First-principles data

## Al6AsN5 (space group P31m)
r2SCAN+rVV10 results
formation energy from the elements: -1.32 eV atom⁻¹

## Mg₂Cd₄ZnTe₇ (space group #160)
PET-MAD-S 1.6+D3(BJ) (machine-learned potential) results
remark: without LO-TO splitting
top zone-centre optical mode: 291 cm⁻¹